compound & space group & theory & lattice constant a [angstrom] & lattice constant c [angstrom] \\
\hline
GeSi$_3$C$_3$Sn & No. 156 & PBEsol & 3.354 & 11.41 \\